Simulation summary

monoclinic As₂BaO₈V(010) (space group P2₁/c), terminated by O over O, As and O, from the bulk band edges by HSE06 => E_vac − E_CBM 4.58 eV
triclinic BaO₇S₂(001) (space group P1̄), terminated by half a layer of Ba over 3 O, from the bulk band edges by r2SCAN => E_vac − E_CBM 0.64 eV
AgCoF5 (space group C2/c), (110) surface, ending in half a plane of F over F and 2 Ag, from the bulk band edges by r2SCAN+U => E_vac − E_CBM 7.56 eV
monoclinic O₃V(001) (space group C2/m), terminated by O over O, from the bulk band edges by HSE06 => E_vac − E_CBM 6.58 eV